r2SCAN gives delafossite silver cobalt oxide (#166) a density of 7.59 g/cm^3, an energy relative to competing phases of -112 meV/atom and an energy of cohesion of 4.32 eV/atom. r2SCAN predicts that CaNdNi2 (#51) has a density of 5.82 g/cm^3, an energy relative to competing phases of 46 meV/atom and a N(E_F) of 0.81 per eV per atom.